Calculated properties

Formula & Symmetry & System & Theory & Remark & Result \\
\hline
substitutional Sn on an Zn site near the amorphous Al2O3/amorphous InGaZn4O7 interface & - & site in the amorphous InGaZn4O7 film, 2.7 Å off interface 2, CN = 4 (O) & HISS & one site in one model; one charge is only metastable; the glass itself may hold the carrier; the same calculation in HSE06 missed its lab check & transition level above valence band of amorphous InGaZn4O7 (+2/+1) 3.80 eV \\
gas-phase protolysis SiH(N(CH3)2)3 + PH3 → CH3N(CH3)SiH(PH2)N(CH3)CH3 + HN(CH3)2 & - & - & ωB97X-D3(BJ) & - & activation entropy at 298 K and 1 bar (from separated reactants, singlet path) -164.5 J/(mol K); zero-point contribution to the activation enthalpy (from separated reactants, singlet path) 14.1 kJ/mol \\
clean TiN(100) surface & - & Cl atom (bonded to Ti of the surface) of the adsorbed product of the step TiCl4 → TiCl3* + Cl*, θ = 0.86 nm⁻² & RPBE ΔSCF on r2SCAN+rVV10 geometries & not checked against measurements; not fully relaxed in its magnetic state; the product may have lower forms & core-level Cl 2p3/2 binding-energy shift (relative to Cl bonded to Ti in gaseous TiCl4, after adding the adsorbate-free surface's work function) -5.27 eV \\
amorphous InGaZnO4 (cooled at 3 K/ps) & - & O atom (bonded to 2 In and 2 Zn at 1.96 to 2.20 Å), defect-free, quenched sample 6 & r2SCAN & such values missed their lab check; a learned potential made the glass & quadrupole coupling C_Q of ¹⁷O 3.52 MHz; field-gradient asymmetry η 0.62 \\
beta-Ga2O3 & C2/m, No. 12 & Ca_Ga–Ga_i, charge +1, spin 1/2, on the Ga site with 6 O at a mean 2.00 Å, about C1 symmetry, nucleus: Ca with 6 O at 2.16 to 2.30 Å, part of the defect, 5.9 Å from the atom with the most spin & HSE06 & this charge is never the stable one; the isotropic part lacks core polarization & isotropic ⁴³Ca hyperfine coupling a -0.04 MHz; axial ⁴³Ca hyperfine coupling b (A∥ = a + 2b) -0.04 MHz \\
hydroxylated monoclinic ZrO2(-111), with 4.5 bridging OH per nm² & - & surface Zr atom (bonded to 6 O, and to N of the adsorbate; 1.5 Å below the adsorbate-free surface's top heavy atom; one of 2 alike) beside intact adsorbed ZrCp(NMe2)3, coverage 0.75 per nm² & HSE06 ΔSCF on r2SCAN+rVV10 geometries & its lab check passed, but had no case like this; partly dissociated, with a bond stretched by over 18%; a bond of the surface opens; less sure for a transition metal in a compound & core-level Zr 3d5/2 binding-energy shift (relative to the substrate's own line) -0.02 eV \\
amorphous In-Zn mixed oxide with a molar In-to-Zn ratio of 1:1 & - & Zn atom (neighbours O at 1.95, 1.98 and 2.02 Å; H at 1.62 Å; nearest metal Zn at 2.78 Å; 1.62 Å from the defect) at an O vacancy holding one H (charge -1; as H on metal; the missing O was bonded to 1 In and 2 Zn; nearest metals Zn at 1.7 Å, Zn at 1.9 Å, In at 2.1 Å, Zn at 3.3 Å and Zn at 3.5 Å) & LAK on r2SCAN geometries & such values missed their lab check; a learned potential made the glass; it may ionize in a larger cell; metals trap two of the electrons, and in HSE06 such forms are almost never as stable as charge +1; the sign means little, as η is near 1 & quadrupole coupling C_Q of ⁶⁷Zn -15.5 MHz; field-gradient asymmetry η 0.96 \\
O_i close to the Si(110)–SiO2 boundary & - & site 5.7 Å deep on the a-SiO2 side of interface 2, coordination 1 H + 1 O for q = 0, 1 H + 1 Si for q = -2 & HSE06 & one site in one model; the defect moves or rebonds away from this site; not converged with the cell's size; this method missed its lab check & effective correlation energy U (charge -1) -0.92 eV \\
Ni in place of Ru at the Σ = 9 (221) symmetric tilt grain boundary (tilt axis [1-10]) in CsCl-type RuAl & - & solute on the Ru site 2.9 Å away from the interface plane, boundary area of 0.80 nm² per solute atom & r2SCAN & not checked against measurements & segregation energy from a substitutional site in bulk RuAl (negative if bound) 0.04 eV \\
gaseous RuO2(OH)2 & - & name: dihydroxodioxoruthenium & binary-encounter-Bethe (BEB) theory on G0W0 levels//ωB97X-D3(BJ) & not checked against measurements & total electron-impact ionization cross section at 12 eV 0.105 Å²; total electron-impact ionization cross section at 15 eV 0.968 Å²; total electron-impact ionization cross section at 20 eV 3.21 Å²; total electron-impact ionization cross section at 30 eV 6.74 Å²; total electron-impact ionization cross section at 50 eV 10.2 Å²; total electron-impact ionization cross section at 70 eV 11.4 Å² \\
excess Au atom in non-crystalline HfSiO4 & - & charge state 0, averaged over the lowest-energy site in each cell & PBEsol on r2SCAN geometries & not checked against measurements; a learned potential made the glass & solution energy (against bulk Au) 2.76 eV; solution energy (against a free Au atom) -0.97 eV \\
HfO2/Si(001) & - & Si atom (bonded to 1 P at 2.33 Å and 3 Si at 2.37 to 2.42 Å; bonded to the added P; 1.6 Å into the Si from the interface) at a Si dangling bond (backed by two Si and one O) with P in place of the Si (charge 0; 0.4 Å into the Si from the interface) in a stack & HSE06 ΔSCF & atoms' shifts narrowly missed their lab check; one small model of the interface; the frozen core made Si's shifts 12% too large in test molecules & core-level Si 2p binding-energy shift (relative to the same atom without the defect) 0.28 eV \\
zinc-blende GaAs & F-43m & interstitial Ti, charge +1, spin 3/2, about Td symmetry, nucleus: As with 4 Ga at 2.45 to 2.46 Å, 6.34 Å from the atom with the most spin, mean of 24 alike & r2SCAN on HSE06 geometries & - & quadrupole coupling eQVzz/h of ⁷⁵As -3.25 MHz; net spin on the atom (in its Voronoi cell) 0.003 electrons \\
hydroxylated hexagonal La2O3(0001) (10.0 OH/nm²) & - & surface O atom (bonded to 4 La; 3.4 Å below the adsorbate-free surface's top heavy atom) beside reacted SiCl4 (split into Cl3Si (on O) and Cl (on La)), θ = 0.83 nm⁻² & HSE06 ΔSCF on r2SCAN+rVV10 geometries & its lab check passed, but had no case like this; one of several forms of this termination; the surface is metastable, as it has a lower form; other products may be lower; a little less sure, as it converged slowly & core-level O 1s binding energy (from the vacuum level of the adsorbate-free surface, calibrated to one measured line) 531.50 eV \\
B4 ZnO & - & Na_Zn–Vac_O, charge 0, spin 1/2, about Cs symmetry, nucleus: O with 4 Zn at 1.94 to 1.99 Å, 1.94 Å from the atom with the most spin, mean of 2 alike & HSE06 & this charge is never the stable one & principal ¹⁷O hyperfine value (smallest in size) -17.4 MHz; principal ¹⁷O hyperfine value (middle in size) -17.5 MHz; principal ¹⁷O hyperfine value (largest in size) -29.8 MHz; core-polarization part of the isotropic ¹⁷O hyperfine coupling 3.02 MHz \\
Ti2N & P42/mnm & Nb migration by the vacancy mechanism, on Ti's site, paired with a vacancy of Ti & optB86b-vdW on r2SCAN geometries & the same calculation in r2SCAN missed its lab check & activation energy of diffusion at a fixed vacancy concentration 2.56 eV \\
surface-fluorinated bixbyite In2O3(111) (F coverage: 3.4 atoms/nm²) & - & reaction In(CH3COO)* + F* + CH3COOH(g) → In(CH3COO)2* + HF(g) at a top In atom (originally bonded to 3 O and 3 F), surface area of 1.78 nm² per cell & rev-vdW-DF2//r2SCAN+rVV10 & not checked against measurements; a state may be metastable & reaction energy of the ligand's uptake 0.00 eV \\
reaction NiCp2* + H* → Ni(Cp)* + CpH* on Ni(111) & - & - & harmonic transition-state theory on RPBE//rev-vdW-DF2 & the path may rise further; only an estimate, as no saddle converged & log10 of the forward rate constant in s⁻¹ (200 °C, per site at unit coverages) 3.1; log10 of the forward rate constant in s⁻¹ (300 °C, per site at unit coverages) 4.6; log10 of the forward rate constant in s⁻¹ (400 °C, per site at unit coverages) 5.7; log10 of the backward rate constant in s⁻¹ (300 °C, per site at unit coverages) -2.5 \\
amorphous 2:3:1 indium-gallium-zinc oxide & - & Ga atom (neighbours O at 1.85, 1.86, 1.93 and 1.94 Å; H at 1.87 Å; nearest metal Zn at 2.86 Å; 1.87 Å from the defect) at interstitial H (charge -1; as H on metal; nearest metals Ga at 1.9 Å, In at 1.9 Å, Ga at 3.0 Å, Ga at 3.2 Å and Ga at 3.3 Å) & LAK on r2SCAN geometries & such values missed their lab check; a learned potential made the glass; usually not the lowest form at this charge & quadrupole coupling C_Q of ⁷¹Ga -21.7 MHz; field-gradient asymmetry η 0.69 \\
amorphous 1:3:6 indium-gallium-zinc oxide & - & Zn atom (bonded to 5 O; 3.28 Å from the defect) at an O vacancy holding two H (charge 0; as two H on metals; the missing O was bonded to 1 Ga and 3 Zn; nearest metals Ga at 1.6 Å, Zn at 2.1 Å, Zn at 2.2 Å, Zn at 2.7 Å and Zn at 3.4 Å) & r2SCAN & not checked against measurements; a learned potential made the glass; with the core hole its sign may differ & initial-state Zn 1s binding-energy shift (relative to its element's mean in the defect-free film) -0.07 eV; initial-state Zn 1s binding-energy shift (relative to the same atom without the defect) 0.02 eV \\
an adlayer of HfCp on Hf/N-terminated HfN(100) & - & 1.54 nm² cell & rev-vdW-DF2 & - & work function (4.5 per nm²) 2.96 eV; mean Bader charge per adsorbate (4.5 per nm²) 0.07 e; work function (5.2 per nm²) 3.10 eV; mean Bader charge per adsorbate (5.2 per nm²) 0.03 e \\
gaseous SePh2 & - & name: diphenylselenium & G0W0@ωB97X-D3(BJ)//ωB97X-D3(BJ) & - & binding energy of occupied level 13 (counted from the highest, with levels of like energy grouped) 15.3 eV; binding energy of occupied level 14 (counted from the highest, with levels of like energy grouped) 15.5 eV; binding energy of occupied level 15 (counted from the highest, with levels of like energy grouped) 17.1 eV; binding energy of occupied level 16 (counted from the highest, with levels of like energy grouped) 18.8 eV; binding energy of occupied level 17 (counted from the highest, with levels of like energy grouped) 19.6 eV \\
BCl3 on OCH3-functionalized α-cristobalite SiO2(101) (4.9 OCH3 per nm²) & - & coverage 0.61 per nm², reacted: split into BCl2 (on O) and CH3Cl (with CH3 from the surface, unbound), 1 B-Cl bond opened & ωB97M-V//r2SCAN+rVV10 & not checked against measurements; other products may be lower & reactive adsorption energy from the gas (negative if exothermic) -1.32 eV \\
Ce-doped In2O3 (Ia-3, 6.25% of In sites substituted, 1.9×10²¹ cm⁻³) & - & periodic array of neutral dopants, site beside 6 O, at the undoped r2SCAN lattice, a competing form, moved to the site beside 6 O, site symmetry -3 & r2SCAN & not checked against measurements & energy relative to the preferred form with site symmetry 2 0.03 eV; mean nearest-neighbor distance of Ce 2.313 Å; displacement of Ce from the lattice site 0.00 Å; magnetic moment per dopant 0.73 μB \\